First-principles data

With HSE06 hybrid DFT, we obtain for V_O near the a-Al2O3/a-InGaZnO4 interface (d = 3.9 Å from interface 2 into a-InGaZnO4, first shell 3 Ga / 1 Zn) (remark: one site in one model; one charge is only metastable; not converged with the cell's size; an unsure charge correction; a lower structure may be missing; this method missed its lab check; includes rebonding) a vertical CTL (+1 → +2) referenced to the VBM of a-InGaZnO4 of 1.57 eV, a relaxation energy after the vertical transition from charge +1 to +2 of 2.25 eV and an offset ΔQ of the potential energy minima in the configuration coordinate diagram, +2/+1 of 20.0 amu^½ Å.
Calculations on interstitial-type O defect near the boundary of non-crystalline SiO2 on non-crystalline InGaZnO4 (z = 1.1 Å into a-InGaZnO4 (z = 0 at interface 2), nearest bonded atoms 3 In at q = +2, 1 Ga and 2 Zn at q = -2) with HSE06 hybrid DFT (remark: one site in one model; the defect moves or rebonds away from this site; this method missed its lab check; includes rebonding) yield a vertical CTL (+1 → 0) referenced to the VBM of a-InGaZnO4 of 3.13 eV, a relaxation energy after the vertical transition from charge +1 to 0 of 1.95 eV and an offset ΔQ of the potential energy minima in the configuration coordinate diagram, +1/0 of 5.4 amu^½ Å.